HSE06 predicts that a near-interface V_N plus O for SiO2 on Si3N4 (1.8 Å into the amorphous Si3N4 from interface 1) (remark: one site in one model) has a net spin moment (charge state -1) of 0.00 μB, a length of the O atom's shortest bond, to Si (charge state -1) of 1.617 Å and an intrinsic atomic orbital (IAO) charge of the O atom (charge state -1) of -0.93 e.

HSE06 predicts that the H-decorated V_N near the interface between Al2SiO5 and GaN(0001) (1.5 Å into the GaN from interface 1, the Ga face, (0001), of GaN against Al2SiO5) (remark: one site in one model; the passivant doesn't stay bonded at the defect) has a net spin moment (charge state +1) of 1 μB, a length of the H atom's shortest bond, to N (charge state +1) of 1.018 Å, an intrinsic atomic orbital (IAO) charge of the H atom (charge state +1) of 0.28 e and a largest Hirshfeld spin of one atom, on Ga (charge state +1) of 0.33 μB.

HSE06 predicts that a V_O–Cl complex near the o-HfO2(100)/a-SiO2 interface (0.3 Å into the orthorhombic HfO2 from interface 1) (remark: one site in one model) has a net spin moment (charge state +2) of 1 μB, a length of the Cl atom's shortest bond, to Hf (charge state +2) of 2.605 Å, an intrinsic atomic orbital (IAO) charge of the Cl atom (charge state +2) of -0.05 e and a largest Hirshfeld spin of one atom, on O (charge state +2) of 0.43 μB.

HSE06 gives N_O near the a-Al2O3/a-In3GaZn2O8 interface (6.9 Å into the amorphous In3GaZn2O8 from interface 1, at a site bonded to 1 Ga + 1 In + 2 Zn) (remark: one site in one model) a net spin moment (charge state +3) of 2 μB, a length of the N atom's shortest bond, to O (charge state +3) of 1.228 Å, an intrinsic atomic orbital (IAO) charge of the N atom (charge state +3) of -0.42 e and a largest Hirshfeld spin of one atom, on N (charge state +3) of 0.94 μB.

r2SCAN predicts that an extra tungsten atom in amorphous SiOₓ where x = 1.5 (charge 0, mean over cells) (remark: the glass is a bond-switching model) has a net spin moment (at the start of migration) of 0.0 μB, a distance from W to its nearest atom (at the start of migration) of 2.08 Å and a strain energy of the glass (at the start of migration) of 6.00 eV.

HSE06 gives Si_Al with added H near the a-Al2O3/a-InGaZnO4 interface (0.9 Å into the amorphous Al2O3 from interface 1) (remark: one site in one model; the passivant doesn't stay bonded at the defect) a net spin moment (charge state +2) of 0.00 μB.

HSE06 gives an O vacancy near the interface of SiO2 on Si0.5Ge0.5(001) strained to Si (0.4 Å into the amorphous SiO2 from interface 1, at a site bonded to 2 Si) (remark: one site in one model) a net spin moment (charge state +1) of 1 μB, a shortest distance across the vacancy, Si-Si (charge state +1) of 4.64 Å and a largest Hirshfeld spin of one atom, on Si (charge state +1) of 0.56 μB.

HSE06 predicts that V_O+F near the SiO2/Si0.75Ge0.25(001) interface, with the Si0.75Ge0.25 strained to Si (0.4 Å into the amorphous SiO2 from interface 1) (remark: one site in one model; its depth differs with its charge) has a net spin moment (charge state 0) of 1 μB, a length of the F atom's shortest bond, to Si (charge state 0) of 1.578 Å, an intrinsic atomic orbital (IAO) charge of the F atom (charge state 0) of -0.54 e and a largest Hirshfeld spin of one atom, on Si (charge state 0) of 0.54 μB.

HSE06 gives N on O's site near the interface of Al2O3 on GaN(0001) (1.1 Å into the amorphous Al2O3 from interface 1, the Ga face, (0001), of GaN against Al2O3, at a site bonded to 2 Al + 1 Ga) (remark: one site in one model; its depth differs with its charge) a net spin moment (charge state +1) of 0.00 μB, a length of the N atom's shortest bond, to O (charge state +1) of 1.526 Å and an intrinsic atomic orbital (IAO) charge of the N atom (charge state +1) of -0.67 e.

HSE06+D3(BJ) gives an O dangling bond (backed by one Si) with Cl in place of the O near the interface of amorphous SiO2 on monolayer MoS2 (1.5 Å into the amorphous SiO2 from interface 1) (remark: one site in one model) a net spin moment (charge state 0) of 0.00 μB, a length of the Cl atom's shortest bond, to Si (charge state 0) of 2.045 Å and an intrinsic atomic orbital (IAO) charge of the Cl atom (charge state 0) of -0.30 e.

HSE06 predicts that an O vacancy with 2 N in place of 2 O beside it near the interface of amorphous Al2O3 on amorphous SiO2 (0.6 Å into the amorphous Al2O3 from interface 1) (remark: one site in one model) has a net spin moment (charge state -1) of 1 μB and a largest Hirshfeld spin of one atom, on Si (charge state -1) of 0.60 μB.

HSE06+D3(BJ) gives an O vacancy near the interface between amorphous HfO2 and monolayer WS2, HfO2 on top (5.1 Å into the amorphous HfO2 from interface 2, at a site bonded to 3 Hf) (remark: one site in one model) a net spin moment (charge state +1) of 1 μB, a shortest distance across the vacancy, Hf-Hf (charge state +1) of 3.56 Å and a largest Hirshfeld spin of one atom, on Hf (charge state +1) of 0.28 μB.

HSE06 gives O_i near the SiO2/Si(001) interface, biaxially stretched by 1.5% (8.3 Å into the Si from interface 1, bonded to 2 Si at charge 0) (remark: one site in one model) a net spin moment (charge state 0) of 0.00 μB, a length of the O atom's shortest bond, to Si (charge state 0) of 1.612 Å and an intrinsic atomic orbital (IAO) charge of the O atom (charge state 0) of -0.92 e.

HSE06 gives interstitial silver near the interface between amorphous HfO2 and the underlying amorphous InGaZn4O7 (3.7 Å into the amorphous InGaZn4O7 from interface 2, bonded to 4 O at charge +5, bonded to 3 O + 3 Zn at charge +1) (remark: one site in one model; the defect moves or rebonds away from this site; its depth differs with its charge) a net spin moment (charge state +5) of 0.00 μB, a length of the Ag atom's shortest bond, to O (charge state +5) of 1.940 Å and an intrinsic atomic orbital (IAO) charge of the Ag atom (charge state +5) of 1.31 e.

RPBE-D3(0) on r²SCAN+rVV10 geometries predicts that one F atom on free-standing graphene with a six-atom hole (one ring) whose 6 rim atoms each carry one F (where it lands) has a net spin moment of 0.93 μB.

HSE06+D3(BJ) predicts that an O vacancy with 2 N in place of 2 O beside it near the interface of amorphous HfO2 on monolayer MoS2 (1.1 Å into the amorphous HfO2 from interface 1) (remark: one site in one model; involves a charge at which two N have bonded as N2 or its anion; the defect moves or rebonds away from this site) has a net spin moment (charge state +5) of 1 μB and a largest Hirshfeld spin of one atom, on N (charge state +5) of 0.49 μB.

HSE06 gives an O vacancy near the interface in Hf0.5Zr0.5O2/SiO2/Si(001) (2.1 Å into the amorphous SiO2 from interface 2, the first interface of SiO2 with Hf0.5Zr0.5O2, at a site bonded to 2 Si) (remark: one site in one model) a net spin moment (charge state 0) of 0.00 μB and a shortest distance across the vacancy, Si-Si (charge state 0) of 2.38 Å.

HSE06 gives an As dangling bond with one As, one Ga and one In back-bond, its As atom replaced by O, near the interface of Al2O3 on As-terminated In0.5Ga0.5As(001) (1.3 Å into the In0.5Ga0.5As from interface 2, the lower As-terminated (001) face of In0.5Ga0.5As against Al2O3) (remark: one site in one model; the defect moves or rebonds away from this site) a net spin moment (charge state -2) of 0.00 μB, a length of the O atom's shortest bond, to Ga (charge state -2) of 1.764 Å and an intrinsic atomic orbital (IAO) charge of the O atom (charge state -2) of -0.82 e.

HSE06 gives the H interstitial at Si3N4/polar GaN interfaces (5.0 Å into the amorphous Si3N4 from interface 1, the Ga face, (0001), of GaN against Si3N4, bonded to 1 N at charge +1, bonded to 1 Si at charge -1) (remark: one site in one model) a net spin moment (charge state -1) of 0.00 μB, a length of the H atom's shortest bond, to Si (charge state -1) of 1.508 Å and an intrinsic atomic orbital (IAO) charge of the H atom (charge state -1) of -0.26 e.

HSE06 predicts that near-interface oxygen vacancy in a-Y2O3/a-SiO2 (3.7 Å into the amorphous Y2O3 from interface 1, at a site bonded to 3 Y) (remark: one site in one model) has a net spin moment (charge state +2) of 0.00 μB and a shortest distance across the vacancy, Y-Y (charge state +2) of 3.67 Å.

HSE06-D3(BJ) on r²SCAN+rVV10 geometries gives single N atom on free-standing graphene, V6 pore, 6 rim C–H terminations (one H per rim atom) (where it lands) (remark: bonds of the sheet break open) a net spin moment of 1 μB.

HSE06 gives C interstitial near the polar-face interfaces of SiO2 on 4H-SiC, model 3 (0.6 Å into the amorphous SiO2 from interface 2, the C face, (000-1), of 4H-SiC against SiO2, bonded to 1 C + 1 O at charge +2, bonded to 1 C + 1 H + 2 Si at charge -2) (remark: one site in one model; the defect moves or rebonds away from this site) a net spin moment (charge state -1) of 1 μB, a length of the C atom's shortest bond, to O (charge state -1) of 1.383 Å, an intrinsic atomic orbital (IAO) charge of the C atom (charge state -1) of -0.20 e and a largest Hirshfeld spin of one atom, on C (charge state -1) of 0.50 μB.

HSE06-D3(BJ) on r²SCAN+rVV10 geometries gives one Cl atom on free-standing monolayer h-BN with a Stone–Wales defect (the relaxed defect's two sides differ, and one is called the upper, where it lands from above) (remark: bonds of the sheet break open; new bonds form within the sheet; the atom heals the defect) a net spin moment of 1 μB and a calculated gap between the filled and empty levels at Γ (in a periodic sheet of 72 atoms) of 1.71 eV.

HSE06 predicts that V_N defect in the interface region of HfO2 on GaN(0001) (4.1 Å into the GaN from interface 1, the Ga face, (0001), of GaN against HfO2, at a site bonded to 4 Ga) (remark: one site in one model) has a net spin moment (charge state 0) of 1 μB, a shortest distance across the vacancy, Ga-Ga (charge state 0) of 2.90 Å and a largest Hirshfeld spin of one atom, on Ga (charge state 0) of 0.16 μB.

HSE06 gives a near-interface Ga vacancy, Si3N4 on the polar faces of Al0.25Ga0.75N (0.7 Å into the Al0.25Ga0.75N from interface 1, the metal face, (0001), of Al0.25Ga0.75N against Si3N4, at a site bonded to 4 N) (remark: one site in one model) a net spin moment (charge state +1) of 0.00 μB and a shortest distance across the vacancy, N-N (charge state +1) of 1.28 Å.

HSE06 gives interstitial Ga near a-SiO2 on a-InGaZnO4, model 2 (0.5 Å into the amorphous InGaZnO4 from interface 2, bonded to 5 O at charge +3, bonded to 1 In + 3 O at charge +1) (remark: one site in one model; the defect moves or rebonds away from this site; its depth differs with its charge) a net spin moment (charge state +3) of 0.00 μB, a length of the Ga atom's shortest bond, to O (charge state +3) of 1.879 Å and an intrinsic atomic orbital (IAO) charge of the Ga atom (charge state +3) of 1.07 e.

HSE06 gives a regular O atom (as a self-trapping site) near the interface of amorphous Al2O3 on amorphous InGa3Zn2O8 (1.9 Å into the amorphous Al2O3 from interface 2, at a site bonded to 2 Al) (remark: one site in one model) a net spin moment (charge state 0) of 0.00 μB.

r2SCAN gives an excess Ti atom in non-crystalline Si2N2O (charge +1, mean over cells) (remark: a learned potential made the glass; the guest binds to a flaw of the glass in some cells) a net spin moment (at the start of migration) of 1 μB, a distance from Ti to its nearest atom (at the start of migration) of 1.82 Å and a strain energy of the glass (at the start of migration) of 6.19 eV.

HSE06 predicts that a Si dangling bond (backed by two Si and one O) with added O near the interface of HfO2/SiO2 on Si(001) (0.5 Å into the Si from interface 4, the lower (001) face of Si against SiO2) (remark: one site in one model; the passivant also bonds to other atoms) has a net spin moment (charge state -1) of 0.00 μB, a length of the O atom's shortest bond, to Si (charge state -1) of 1.642 Å and an intrinsic atomic orbital (IAO) charge of the O atom (charge state -1) of -0.90 e.

HSE06 gives interstitial oxygen near the interface between amorphous HfO2 and the underlying amorphous InGaZnO4 (3.8 Å into the amorphous HfO2 from interface 1, bonded to 3 Hf at charge +2, bonded to 1 Ga + 2 Hf + 1 In at charge -2) (remark: one site in one model; the defect moves or rebonds away from this site) a net spin moment (charge state 0) of 0.00 μB, a length of the O atom's shortest bond, to Hf (charge state 0) of 2.076 Å and an intrinsic atomic orbital (IAO) charge of the O atom (charge state 0) of -0.80 e.

HSE06 gives S_ad on free-standing ML InSe (remark: such sites, shapes and spins missed their lab check) a net spin moment (charge +1) of 1 μB, a distance from the S atom to its nearest neighbour, Se (charge +1) of 2.15 Å, a Bader charge of the S atom (charge +1) of -0.56 e, a net spin moment (charge 0) of 0.0 μB, a distance from the S atom to its nearest neighbour, Se (charge 0) of 2.19 Å and a Bader charge of the S atom (charge 0) of -0.65 e.

HSE06 predicts that an O-vacancy–2H complex near the interface of an Al2O3 overlayer on Al0.25Ga0.75N(0001) (0.8 Å into the amorphous Al2O3 from interface 1, the Ga face, (0001), of Al0.25Ga0.75N against Al2O3) (remark: one site in one model; the passivant doesn't stay bonded at the defect) has a net spin moment (charge state +1) of 1 μB and a largest Hirshfeld spin of one atom, on Ga (charge state +1) of 0.36 μB.